LAK gives interstitial O in a stack of orthorhombic Hf0.5Zr0.5O2 between TiN(111) electrodes with 5.6 more O per nm² (1.2 Å from the outermost atomic plane of the electrode at interface 1, 6.3×10¹³ cm⁻²) (remark: one site in one model; the defect moves or rebonds away from this site; not checked against measurements) a formation energy with E_F at the electrode Fermi level, relative to O₂ molecules of -4.53 eV.

LAK predicts that interstitial H in a stack of monoclinic HfO2(010) between Pt(111) electrodes (8.8 Å from the electrode's outer plane at interface 2, in the monoclinic HfO2, 9.4×10¹³ per cm²) (remark: one site in one model; run without spin; only one void was searched; not checked against measurements) has a formation energy with E_F at the electrode Fermi level, relative to H₂ molecules of 0.67 eV.

r²SCAN gives a V_O in a Ti₃AlC(001)-electrode stack of amorphous HfO₂ (in a-HfO₂, 7.0 Å from the outermost atomic plane of the electrode at interface 1, coordinated by 4 Hf, 7.2×10¹³ cm⁻²) (remark: one site in one model; not checked against measurements) a formation energy with E_F at the electrode Fermi level, relative to O₂ molecules of 6.41 eV, a scavenging energy for moving this site's O to an interstitial site inside the electrode (negative = favourable) of 2.04 eV, an E_scav(O), this site → pre-existing V_C in the electrode (negative = exothermic) of 0.55 eV and a ΔE(O: this site → nearer interface), negative if favorable of 1.48 eV.

LAK predicts that an O vacancy in an m-HfO₂(010) stack contacted on both sides by TiN(001) electrodes (in m-HfO₂, 9.9 Å from the outermost atomic plane of the electrode at interface 2, coordinated by 3 Hf, 9.4×10¹³ cm⁻²) (remark: one site in one model; not checked against measurements) has a formation energy with E_F at the electrode Fermi level, relative to O₂ molecules of 6.70 eV, an energy change for transferring the O from this site into the electrode in place of an inner N, which shifts towards or into the interface (negative when favourable) of 6.96 eV, an E_scav(O), this site → pre-existing V_N in the electrode (negative = exothermic) of 2.26 eV and a ΔE(O: this site → nearer interface), negative if favorable of 1.18 eV.

GGA-PBEsol predicts that F_O in an amorphous-Ta₂O₅ stack between TiN(001) electrodes carrying 5.2×10¹⁴ additional O per cm² (site coordinated to 1 Ta and 1 Ti, 2.0 Å from the electrode's surface plane at interface 1, 8.6×10¹³ cm⁻²) (remark: one site in one model; not checked against measurements) has an E_f(E_F,electrode) relative to molecular F₂ and molecular O₂ of -0.53 eV.

LAK gives a Mo vacancy in a stack of amorphous Al2O3 between Mo(110) electrodes with 6.2 more O per nm² (interface 1, electrode-side interfacial plane, coordination 6 Mo + 3 O, 8.9×10^13 cm^-2) (remark: one site in one model; not checked against measurements) a formation energy at the electrode's Fermi level (against bcc Mo) of 1.22 eV.

GGA-PBEsol gives La on Si's site in a stack of amorphous SiO2 between TaN(001) electrodes with 4.0 more O per nm² (3.7 Å from the electrode's outer plane at interface 1, in the amorphous SiO2, at a site bonded to 4 O, 8.0×10¹³ per cm²) (remark: one site in one model; includes another atom's leaving its site; not checked against measurements) a formation energy at the electrode's Fermi level (against double hcp La and Si) of -2.45 eV.

r²SCAN predicts that an O vacancy in a stack of amorphous HfO2 between Ru(0001) electrodes (2.3 Å from the electrode's outer plane at interface 2, at a site bonded to 3 Hf + 1 Ru, 10.5×10¹³ per cm²) (remark: one site in one model; the defect moves or rebonds away from this site; includes another atom's leaving its site; not checked against measurements) has a formation energy with E_F at the electrode Fermi level, relative to O₂ molecules of 3.94 eV, a scavenging energy for moving this site's O to an interstitial site inside the electrode (negative = favourable) of 4.86 eV and a ΔE(O: this site → nearer interface), negative if favorable of 0.68 eV.

r²SCAN gives interstitial H in a stack of monoclinic HfO2(010) between Mo(110) electrodes with 5.6 more O per nm² (in monoclinic HfO₂, 10.4 Å from the outermost electrode plane at interface 2, 9.4×10¹³ cm⁻²) (remark: one site in one model; only one void was searched; not checked against measurements) a formation energy with E_F at the electrode Fermi level, relative to H₂ molecules of 1.38 eV.

r²SCAN gives substitutional O on the C site in the TaC(001)/m-HfO₂(001)/TaC(001) metal–insulator–metal stack (site coordinated to 1 Hf and 5 Ta, 1.1 Å from the electrode's surface plane at interface 1, 7.5×10¹³ cm⁻²) (remark: one site in one model; the defect moves or rebonds away from this site; includes another atom's leaving its site; includes a wider rearrangement of the stack; not checked against measurements) a formation energy at the electrode's Fermi level (against O2 molecules and graphite) of -3.68 eV.

r²SCAN predicts that Al replacing Si in the Mo(110) / a-SiO₂ / Mo(110) stack with 1.8 O atoms per nm² in excess (in a-SiO₂, 6.6 Å from the outermost atomic plane of the electrode at interface 1, coordinated by 4 O, 8.9×10¹³ cm⁻²) (remark: one site in one model; includes a wider rearrangement of the stack; a lone defect's would differ; not checked against measurements) has a formation energy at the electrode's Fermi level (against fcc Al and Si) of -0.57 eV.

r²SCAN gives interstitial H in a TaN(001)/m-HfO₂(001)/TaN(001) stack (embedded 3.3 Å in the electrode at interface 1, 7.5×10¹³ cm⁻²) (remark: one site in one model; includes a wider rearrangement of the stack; not checked against measurements) a formation energy with E_F at the electrode Fermi level, relative to H₂ molecules of 0.79 eV.